Calculated properties

Ge2Sn3SiN8 (Pm), -0.75% biaxial strain in the (100) plane | r²SCAN | longest N bond length in the first coordination shell 2.096 Å | out-of-plane strain ε⊥ for the (100) orientation 0.658 %